{"formula": "LiBSe2", "sg": "I-42d", "xc": "MACE-MPA-0 (machine-learned potential)", "volume [Å³ per atom]": 18.1}
{"formula": "FeCaSrBaO6", "sg": "F-43m", "xc": "GGA-PBEsol", "magnetic moment [μB per atom]": 0.40}
{"formula": "TiNbSi", "sg": "P-62m", "xc": "GGA-PBEsol", "bulk modulus [GPa]": 181}
{"formula": "Tl2H2I3Br", "sg": "Fmm2", "case": "-1% biaxial strain in the (001) plane", "xc": "PET-MAD-S 1.6 (machine-learned potential)", "lowest optical phonon at the zone centre (negative if imaginary) [cm⁻¹]": 19.97}
{"formula": "GaNb2PbSb2", "sg": "P-4m2", "case": "on the lattice of GeNb2GaSb2", "xc": "PET-OMat-S (machine-learned potential)", "lowest optical phonon at the zone centre (negative if imaginary) [cm⁻¹]": 80.31}
{"formula": "Ga3AlO4F4", "sg": "P3m1", "xc": "rVV10", "calculated smallest direct gap [eV]": 2.470}
{"formula": "BaCu2Si2N", "sg": "I4/mmm", "xc": "vdW-DF3-opt2", "lowest optical phonon at the zone centre (negative if imaginary) [cm⁻¹]": 92.48}
{"formula": "SrSbBiO6", "sg": "P312", "case": "-3% uniaxial strain along [11-20]", "xc": "OFR2", "volume [Å³ per atom]": 15.1}